First-principles data

compound	space group	system	theory	remark	result
Sn3Ge3Si6N16	P1	-2.25% biaxial strain in the (010) plane	r²SCAN	-	V/N 11.9 Å³/atom
ordered Ru3Ge0.5Si0.5	R-3m, no. 166	-	LAK	doubtful: it includes the strain energy of another functional's geometry	formation energy 0.07 eV/atom
CGeW2	P6_3/mmc, no. 194	-	MACE-MPA-0 (machine-learned potential)	without LO-TO splitting	highest optical phonon frequency at Γ 340 cm⁻¹
β-N4Sn3	-	-	SevenNet-0 (machine-learned potential)	-	V/N 17.4 Å³/atom
Cu2PI	P-6m2	-	LDA	-	calculated energy band gap 0.00 eV
LaRbS2	R-3m, no. 166	under uniaxial strain of -1.6% in the [0001] direction	PBE+D3(BJ)	-	directionally averaged hole effective mass (harmonic mean) 0.695 m0; E(ε) − E(0) 1.244 meV/atom; uniaxial normal stress (compression negative) -0.821 GPa
CuRh2Se4	Fd-3m	-0.8% biaxial strain in the (001) plane	MACE-MPA-0 (machine-learned potential)	-	E(ε) − E(0) 1.054 meV/atom; half-trace of the in-plane stress tensor (compression negative) -1.056 GPa
Ag2PbO2	C2/c	-	HSE06@PBE	-	calculated energy band gap 2.44 eV
FeMnO6Sr2	P4/mmm, no. 123	-	PBEsol	-	formation energy -2.22 eV/atom
ordered Mg0.5Cd0.25Zn0.25O	P4mm, no. 99	-	SevenNet-l3i5 (machine-learned potential)	-	lowest optical phonon frequency at Γ (imaginary shown as negative) 83.26 cm⁻¹
ordered YAl2.5Ga0.5N4	P4/mmm, no. 123	-	PET-OMat-S (machine-learned potential)	-	lowest optical phonon frequency at Γ (imaginary shown as negative) -243.4 cm⁻¹
FeIr3Sn4	R3, no. 146	-	PBEsol	not the ground state	calculated energy band gap 0.00 eV